rhombohedral MgZnO2 (R-3m, #166) / DFT-LDA / volume 9.4 Å³/atom
GaCrO3 (R3c) / GGA-PBE / calculated band gap 1.47 eV
tetragonal SI2 (P42/mnm, #136) / rev-vdW-DF2 / hole mass (harmonic mean over directions) 0.674 m_e
cubic KZnWNbO6 (F-43m, #216) / r²SCAN / density 6.439 g/cm³ / mean distance to the nearest neighbour 2.120 Å / lattice constant a 7.896 Å / mean distance from the Zn site to its 12 nearest neighbours 2.792 Å